Computed values

Q: What does isotropic Eliashberg theory in r2SCAN give for ThPo (Pm-3m)?
A: The r2SCAN superconducting transition temperature from isotropic Eliashberg theory is 0.0 K.

Task: estimate the isotropic Eliashberg theory in r2SCAN result for Ir1 Si1 Th1 (P6_3/mmc, no. 194).
Answer: r2SCAN superconducting transition temperature from isotropic Eliashberg theory 13.2 K
As measured, Ir1 Si1 Th1 (tetragonal, I41md) has a superconducting temperature of 6.5 K.

Task: estimate the isotropic Eliashberg theory in r2SCAN result for Pd1 Te3 Tl2 (P-3m1, no. 164).
Answer: r2SCAN superconducting transition temperature from isotropic Eliashberg theory 2.4 K

Task: estimate the isotropic Eliashberg theory in r2SCAN result for Hf1 Pd2 (I4/mmm, no. 139).
Answer: r2SCAN superconducting transition temperature from isotropic Eliashberg theory 0.0 K

Q: What does isotropic Eliashberg theory in r2SCAN give for Ba1 Pt1 Ra1 (R3m, no. 160)?
A: The r2SCAN superconducting transition temperature from isotropic Eliashberg theory is 0.0 K.

Q: What does isotropic Eliashberg theory in r2SCAN give for C1 Ca2 (P4/mmm, no. 123)?
A: The r2SCAN superconducting transition temperature from isotropic Eliashberg theory is 0.0 K.

Task: estimate the isotropic Eliashberg theory in r2SCAN result for Al2 Ti1 Zn1 (P4/mmm, no. 123).
Answer: r2SCAN superconducting transition temperature from isotropic Eliashberg theory 0.0 K

Task: estimate the isotropic Eliashberg theory in r2SCAN result for Cu2 P1 Ti1 (Cmcm, no. 63).
Answer: r2SCAN superconducting transition temperature from isotropic Eliashberg theory 0.9 K

Q: What does isotropic Eliashberg theory in r2SCAN give for Au1 Ni3 Pb4 Zr4 (P-43m, no. 215)?
A: The r2SCAN superconducting transition temperature from isotropic Eliashberg theory is 0.0 K.

Task: estimate the isotropic Eliashberg theory in r2SCAN result for Bi1 Ca1 La1 (I4/mmm, no. 139).
Answer: r2SCAN superconducting transition temperature from isotropic Eliashberg theory 0.0 K

Task: estimate the isotropic Eliashberg theory in r2SCAN result for Ti2Cu2SiP (Pmc21).
Answer: r2SCAN superconducting transition temperature from isotropic Eliashberg theory 0.0 K

Task: estimate the isotropic Eliashberg theory in r2SCAN result for AlB2-type thorium disilicide.
Answer: r2SCAN superconducting transition temperature from isotropic Eliashberg theory 0.5 K
In experiments on ThSi2 (P6/mmm), the superconducting temperature is 2.4 K (β).

Task: estimate the isotropic Eliashberg theory in r2SCAN result for C2 Pb1 Sc6 Tl1 (Fm-3m, no. 225).
Answer: r2SCAN superconducting transition temperature from isotropic Eliashberg theory 0.0 K

Task: estimate the isotropic Eliashberg theory in r2SCAN result for Lu2 Ru1 Zn1 (Fm-3m, no. 225).
Answer: r2SCAN superconducting transition temperature from isotropic Eliashberg theory 0.0 K

Q: What does isotropic Eliashberg theory in r2SCAN give for H1 Si1 Sr1 (R-3m, no. 166)?
A: The r2SCAN superconducting transition temperature from isotropic Eliashberg theory is 0.3 K.

Task: estimate the isotropic Eliashberg theory in r2SCAN result for B4 Ir1 Tc1 (Pmm2, no. 25).
Answer: r2SCAN superconducting transition temperature from isotropic Eliashberg theory 5.1 K

Task: estimate the isotropic Eliashberg theory in r2SCAN result for Rh6 Sb3 Si1 Sr1 (P-6m2, no. 187).
Answer: r2SCAN superconducting transition temperature from isotropic Eliashberg theory 0.0 K

Task: estimate the isotropic Eliashberg theory in r2SCAN result for Ac1 In1 La2 (P4/mmm, no. 123).
Answer: r2SCAN superconducting transition temperature from isotropic Eliashberg theory 12.9 K

Q: What does isotropic Eliashberg theory in r2SCAN give for Tc2 Ti2 Zr1 (I4/mmm, no. 139)?
A: The r2SCAN superconducting transition temperature from isotropic Eliashberg theory is 2.2 K.

Task: estimate the isotropic Eliashberg theory in r2SCAN result for B4 Rh4 Ru1 Sr2 (Fmmm, no. 69).
Answer: r2SCAN superconducting transition temperature from isotropic Eliashberg theory 8.1 K

Q: What does isotropic Eliashberg theory in r2SCAN give for Al3 Li1 (P6_3/mmc, no. 194)?
A: The r2SCAN superconducting transition temperature from isotropic Eliashberg theory is 1.3 K.

Q: What does isotropic Eliashberg theory in r2SCAN give for Ba1 Hg1 (Pm-3m, no. 221)?
A: The r2SCAN superconducting transition temperature from isotropic Eliashberg theory is 0.4 K.
Experiment gives it a superconducting temperature of 2.32 K (CsCl type).

Q: What does isotropic Eliashberg theory in r2SCAN give for BaCd2 (Imma)?
A: The r2SCAN superconducting transition temperature from isotropic Eliashberg theory is 0.5 K.

Q: What does isotropic Eliashberg theory in r2SCAN give for Si1 Tc2 Ti1 (Fm-3m, no. 225)?
A: The r2SCAN superconducting transition temperature from isotropic Eliashberg theory is 5.4 K.